Calculated properties

Formula & Space group & System & Theory & Lowest zone-center optical phonon frequency (negative if imaginary) [cm⁻¹] \\
\hline
SnI3 & C2/m & - & rVV10 & 18.64 \\
Zr2CSb & P63/mmc, hexagonal & - & HISS & 84.83 \\
CaCdO2 & Pnma, orthorhombic & - & LDA & 49.55 \\
Sr2SnI6 & C2/m & -1.5% biaxial strain in the (001) plane & LDA & 15.32 \\